Calculated properties

## clean Mo(110) surface, reaction C5H9O* → C4H9* + CO* at a full inhibitor layer of pivalic acid (bound by tBuCOOH → C5H9O* + O* + ½ H2; 2.6 per nm²), A = 1.54 nm² per cell
r²SCAN+rVV10 results
interatomic C–C distance at the TS for a bond that breaks: 2.36 Å
TS imaginary frequency (lower bound): 149 cm-1
zero-point vibrational energy correction to the reaction barrier: -0.13 eV

## 4H-SiC(000-1) that is otherwise covered with H, reaction C3H8(g) → CH(CH3)2* + H* (dissociative adsorption) at two neighbouring top atoms (bare C and bare C), A = 0.98 nm² per surface cell
r²SCAN+rVV10 results
transition-state interatomic distance of the C–C bond made in the reaction: 3.99 Å
transition-state interatomic distance of the H–C bond made in the reaction: 1.36 Å
TS bond length of the C–H bond that is cleaved: 1.36 Å
lower bound on ν_imag at the transition state: 1455 cm-1